Simulation summary

Within RPBE ΔSCF on r²SCAN+rVV10 geometries, a surface Ru atom (bonded to H, 6 Al and 4 Ru, and to C of the adsorbate; 0.1 Å above the adsorbate-free surface's top heavy atom; one of 3 alike) beside reacted (benzene)(1,3-cyclohexadiene)ruthenium (split into C12H13Ru (on Al and Ru) and H (on Ru)) on bare (110) face of RuAl (at a coverage of 1.00/nm²) (remark: its lab check passed, but had no case like this; other products may be lower) is found to have a Ru 3d5/2 CLS relative to the substrate component of 0.37 eV.
Within RPBE ΔSCF on r²SCAN+rVV10 geometries, a Ru atom (in C8H10O2Ru; bonded to 6 C, and to 2 Co of the surface) of the adsorbed product of the step Ru(dmbd)(CO)3 → Ru(dmbd)(CO)2* + CO* (dmbd = 2,3-dimethylbutadiene) on uncovered (0001) face of cobalt (at a coverage of 1.19/nm²) (remark: not checked against measurements; the product may have lower forms; less sure for a transition metal in a compound) is found to have a core-level Ru 3d5/2 binding-energy shift (relative to Ru bonded to 7 C in gaseous Ru(dmbd)(CO)3, after adding the adsorbate-free surface's work function) of -2.38 eV.
Within PBEsol ΔSCF on r²SCAN+rVV10 geometries, a Ru atom (in C10H9Ru; bonded to 10 C) of the adsorbed product of the step RuCp2 → C10H9Ru* + H* (RuCp2 dissociates at a C-H bond of a ring) on Ru(0001)-p(2×2)-O (θ = 1/4, hcp sites) (at a coverage of 0.99/nm²) (remark: not checked against measurements; the product may have lower forms; less sure for a transition metal in a compound) is found to have a core-level Ru 3d5/2 binding-energy shift (relative to Ru bonded to 10 C in gaseous RuCp2, after adding the adsorbate-free surface's work function) of -0.41 eV.
Within PBEsol ΔSCF on r²SCAN+rVV10 geometries, a Ru atom (in a molecule with no bond to the surface; bonded to 10 C) of intact adsorbed RuCp2 on α-cristobalite SiO2(101) with 4.9 Q³ silanols/nm² (at a coverage of 0.61/nm²) (remark: not checked against measurements; less sure for a transition metal in a compound) is found to have a core-level Ru 3d5/2 binding-energy shift (relative to Ru bonded to 10 C in gaseous RuCp2) of 0.15 eV.
Within r²SCAN ΔSCF on r²SCAN+rVV10 geometries, a Ru atom (in C9H10O2Ru; bonded to 8 C) of reacted RuCpEt(CO)2 (inserted into a surface Si-N bond) on amorphous Si3N4 with 4.3 NH2 and 4.3 NH per nm² (coverage 0.86 per nm²) (remark: not checked against measurements; one small patch, and a learned potential made the glass; the surface is metastable, as it has a lower form; other products may be lower; less sure for a transition metal in a compound) is found to have a core-level Ru 3d5/2 binding-energy shift (relative to Ru bonded to 8 C in gaseous RuCpEt(CO)2) of -2.74 eV, an initial-state part of the Ru 3d5/2 shift (relative to Ru bonded to 8 C in gaseous RuCpEt(CO)2) of -1.73 eV and a final-state (screening) part of the Ru 3d5/2 shift (relative to Ru bonded to 8 C in gaseous RuCpEt(CO)2) of -1.01 eV.
A Ru atom (in C5H5Ru; bonded to 5 C, and to 3 O and Hf of the surface) of the adsorbed product of the step O-H* + RuCp2 → O-Ru(C5H5)* + CpH on HfO2(-111) (monoclinic, hydroxylated, 2.3 terminal OH nm⁻² + 2.3 bridging OH nm⁻²) (at a coverage of 0.76/nm²) was studied in HSE06 ΔSCF on r²SCAN+rVV10 geometries (remark: not checked against measurements; the product may have lower forms; less sure for a transition metal in a compound), where its core-level Ru 3d5/2 binding-energy shift (relative to Ru bonded to 10 C in gaseous RuCp2) equals 0.27 eV.
A Ru atom (bonded to 8 C) of intact adsorbed RuCpEt(CO)2 on p(2×1)-O/Mo(110) (0.5 ML, threefold hollow) (at a coverage of 0.89/nm²) was studied in r²SCAN ΔSCF on r²SCAN+rVV10 geometries (remark: not checked against measurements; less sure for a transition metal in a compound), where its core-level Ru 3d5/2 binding-energy shift (relative to Ru bonded to 8 C in gaseous RuCpEt(CO)2, after adding the adsorbate-free surface's work function) equals -1.57 eV, its initial-state part of the Ru 3d5/2 shift (relative to Ru bonded to 8 C in gaseous RuCpEt(CO)2, after adding the adsorbate-free surface's work function) equals 1.27 eV and its final-state (screening) part of the Ru 3d5/2 shift (relative to Ru bonded to 8 C in gaseous RuCpEt(CO)2, after adding the adsorbate-free surface's work function) equals -2.84 eV.